First-principles data

When tetragonal Cu2ZnZrSe4 [I-42m] is calculated with DFT-HSE06, the onset of strong absorption (10 per μm) is 2.630 eV, the reflectance at 589 nm is 30.31 %, the refractive index at 589 nm is 3.449, the extinction coefficient at 589 nm is 0.056, the refractive index at 193 nm is 2.178 and the extinction coefficient at 193 nm is 1.876.
We ran DFT-PBEsol on tetragonal BeHgPb2S4 [P-42m] and found that its onset of strong absorption (10 per μm) is 1.521 eV, its reflectance at 589 nm is 31.45 %, its refractive index at 589 nm is 3.213, its extinction coefficient at 589 nm is 0.998, its refractive index at 193 nm is 1.482 and its extinction coefficient at 193 nm is 1.721.